1. LaYFe₂Rh₂GeSi₃ in P4mm, No. 99: linear response in PBEsol electron-phonon coupling strength 0.21